* tetragonal Cu2CdGeSe4, -3.6% biaxial (001) strain at constant perpendicular cell length: PBE0+SOC calculated Eg^dir 1.721 eV, strain energy per atom 28.42 meV atom⁻¹, average in-plane stress (σxx + σyy)/2 (tensile > 0) -5.890 GPa [experiment: unstrained Cu2CdGeSe4 (α, stannite type, I-42m): band gap = 1.29 eV]
* Na2Li2CaP2 in R-3m: r2SCAN calculated Eg^dir 1.882 eV
* AgC2N3 in Pnma: HSE06 calculated Eg^dir 5.108 eV
* KTlI2 in R3m, +3% strain applied along the [11-20] axis: DD-RSH-CAM calculated Eg^dir 4.525 eV